First-principles data

When antipolar orthorhombic (Pbca) ZrO2 with Pr on 6.25% of the cation sites and compensating vacancies on 1.56% of the O sites (stress-free, one quasi-random Zr30Pr2O63 cell) is calculated with r2SCAN+rVV10, the effective coordination number of Pr is 6.5, the mean bond length of Pr is 2.361 Å, the effective coordination number of Zr is 6.7, the mean bond length of Zr is 2.148 Å, the effective coordination number of O is 3.4 and the mean bond length of O is 2.152 Å.